First-principles data

formula; case; theory; remark; q (E_VBM ≤ EF ≤ E_CBM, Si₀.₇₅Ge₀.₂₅) [e]
P on Si's site near the interface of SiO2 on Si0.75Ge0.25(001) strained to Si; within Si₀.₇₅Ge₀.₂₅, 3.5 Å from interface no. 1; DFT-HSE06; "one site in one model; shallow levels aren't counted"; 1